Computed values

molybdenum cluster (n = 4) on a bare RuAl(110) substrate (adsorbed without reacting with the surface) was studied in RPBE (remark: the same calculation in r2SCAN+rVV10 missed its lab check), where its energy of the heaped or upright form less the flat-lying form equals 1.52 eV.
Within HSE06 on r2SCAN geometries, an O atom (bonded to 2 In and 2 Zn; 3.33 Å from the defect) at an O vacancy (charge 0; the missing O was bonded to 1 In and 3 Zn; nearest metals In at 1.7 Å, Zn at 1.7 Å, Zn at 1.7 Å, Zn at 2.6 Å and Zn at 3.3 Å) in amorphous InZnO_x (In/Zn = 1/1) (remark: such values missed their lab check; a learned potential made the glass) is found to have a quadrupole coupling C_Q of ¹⁷O of 1.65 MHz.
Within transition-state theory on rev-vdW-DF2//r2SCAN+rVV10, the etch step (*O)3Si(OH) + HF(g) → (*O)3SiF + H2O(g) (HF replacing OH) on amorphous SiO2 terminated by -OSi(CH₃)₃ at 2.1 nm⁻² and -OH at 2.1 nm⁻² (at the Si atom initially coordinated to four O atoms at 1.60, 1.61, 1.62 and 1.65 Å, breaking the 1.62 Å bond, 1.45 nm² supercell) (remark: r2SCAN+rVV10 missed its lab check on barriers; one patch of a glass that a learned potential made; one site of one small amorphous model) is found to have a log10 of the rate of crossing the barrier in s⁻¹ (from the gas at 1 Torr, per free site, 25 °C) of -7.2, a log10 of the rate of crossing the barrier in s⁻¹ (from the gas at 1 Torr, per free site, 250 °C) of -3.2, a log10 of the rate of crossing the barrier in s⁻¹ (from the gas at 1 Torr, per free site, 600 °C) of -1.0, a log10 of the rate constant of crossing the barrier in s⁻¹ (from the adsorbed state, 25 °C) of -4.6, a log10 of the rate constant of crossing the barrier in s⁻¹ (from the adsorbed state, 250 °C) of 2.5 and a log10 of the rate constant of crossing the barrier in s⁻¹ (from the adsorbed state, 600 °C) of 6.3.
Co at the Σ5 (210)[001] symmetric tilt grain boundary in fcc Rh (substituting on the most compressed Rh site, one solute atom per 0.81 nm²) was studied in r2SCAN meta-GGA (remark: this method missed its lab check), where its segregation energy from a substitutional site in bulk Rh (negative if bound) equals -0.06 eV.
Within PBE0-D3(BJ), the gas-phase reaction Cu(mmp) → Cu + mmp (mmp: 1-methoxy-2-methyl-2-propoxo) (remark: not checked against measurements) is found to have a bond dissociation enthalpy at 298 K of 249.2 kJ/mol and a reaction entropy at 298 K and 1 bar of 131 J/(mol K).
Within r2SCAN+rVV10, AlCl3 adsorbed on bare Ru(0001) (coverage 0.99 per nm², intact) (remark: at best metastable, as a reacted form is lower in r2SCAN+rVV10) is found to have a net Bader charge on the adsorbate of 0.07 e and a work function change on adsorption of 0.50 eV.
the interface joining the (111) face of fcc silver to the (0001) face of hcp ruthenium (sequence from the lowest layer up, 12:13 near-coincidence of surface cells, strains within 1.6%, 16° rotation between one crystal's close-packed rows and the next's) was studied in r2SCAN meta-GGA (remark: an idealized interface), where its net Bader charge per area of the lower Ag equals -0.4 e/nm² and its net Bader charge per area of the upper Ru equals 0.4 e/nm².
orthorhombic Ba2Cd3Bi4 (Cmce, No. 64) (DFT-r2SCAN optimised structure, a0 < c0 < b0) was studied in r2SCAN meta-GGA (remark: without dispersion, so weakly bound layers or chains may lie too far apart), where its mean Fermi velocity equals 6.37 ×10⁵ m/s.
Within r2SCAN meta-GGA, the 13 O atoms (those within 4 Å of the defect) at an O vacancy (charge +2; the missing O was bonded to 3 Ga; nearest metals Ga at 2.0 Å, Ga at 2.1 Å, Ga at 2.2 Å, Ga at 2.9 Å and Ga at 3.5 Å) in amorphous InGaZnO_x (In/Ga/Zn molar ratio 1/4/1) (remark: not checked against measurements; a learned potential made the glass; includes a lasting rearrangement of the glass; without the cell's charged background, about 0.2 eV higher per unit of positive charge) is found to have a mean initial-state O 1s binding-energy shift (relative to the same atoms without the defect) of 0.36 eV.
Within PBE0-D3(BJ), the gas-phase reaction AuCl(NH3) → AuCl + NH3 is found to have a Au-N distance to the leaving ligand in the reactant of 2.073 Å, a total Wiberg-Mayer bond order to the leaving ligand of 0.39, a relaxed force constant of the bond that breaks of 192 N/m, a Bader charge on the leaving ligand in the reactant of 0.23 e and an electronic dissociation energy to unrelaxed fragments of 198 kJ/mol.
the gas-phase ion-pair dissociation e⁻ + GaH2Cl → GaHCl⁺ + H⁻ + e⁻ was studied in ωB97M-V//ωB97X-D3(BJ) (remark: not checked against measurements), where its thermochemical threshold energy at 0 K equals 10.05 eV.
Within r2SCAN+rVV10 + harmonic transition-state theory on rescaled r2SCAN geometries and vibrations, P_{i} migration in cubic molybdenum (Im-3m, No. 229) (remark: not checked against measurements; the barrier differs much at the rougher settings that chose the path; most of the impurity would be trapped at vacancies, so a measured diffusivity would be lower) is found to have a log10 of the diffusivity in m²/s (100 °C) of -11.8, a log10 of the diffusivity in m²/s (400 °C) of -9.8, a log10 of the diffusivity in m²/s (800 °C) of -8.9, an activation energy of diffusion (Arrhenius slope at 400 °C) of 0.33 eV and a log10 of the diffusion prefactor D0 in m²/s (400 °C) of -7.3.
Within r2SCAN meta-GGA, an In atom (neighbours O at 2.10, 2.12, 2.15, 2.19, 2.22 and 2.41 Å; nearest metal Ga at 2.95 Å) in amorphous In-Ga oxide (In:Ga = 3:1) (defect-free, quenched sample 4) (remark: not checked against measurements; a learned potential made the glass) is found to have an initial-state In 1s binding-energy shift (relative to its element's mean in the defect-free film) of -0.18 eV.
Within scalar-relativistic r2SCAN, an isolated pair of neutral K and Co atoms (lowest electronic state found, relative to the separate atoms) (remark: not checked against measurements; r2SCAN's free Co atom has a configuration that isn't the lowest in CCSD(T)) is found to have an interaction energy (1.4 Å apart) of 9.319 eV, an interaction energy (1.5 Å apart) of 5.897 eV, an interaction energy (1.6 Å apart) of 3.497 eV, an interaction energy (1.8 Å apart) of 1.113 eV, an interaction energy (2 Å apart) of 0.054 eV and an interaction energy (2.2 Å apart) of -0.602 eV.
the aqueous reaction H2O + [Si(OH)3(OIn(OH)3)]⁻ → Si(OH)4 + [In(OH)4]⁻ (undissociated molecules at 1 mol/L in pure water, no explicit solvent) was studied in ωB97M-V/SMD//B3LYP-D4 (remark: checked against only a few measurements), where its Gibbs energy of reaction at 25 °C equals 21.0 kJ/mol and its electronic energy of reaction equals 49.2 kJ/mol.
Within scalar-relativistic r2SCAN, an isolated pair of neutral O and Cs atoms (lowest electronic state found, spin-unrestricted) is found to have an expectation value of S² (1.8 Å apart) of 0.76 and an expectation value of S² (2 Å apart) of 0.76.